DFT results

Task: estimate the PBEsol result for In5Al2Sb7 (space group I-4m2) (remark: doubtful: the gap is so narrow that the bands may be crossed or inverted).
Answer: theoretical energy band gap 0.1 eV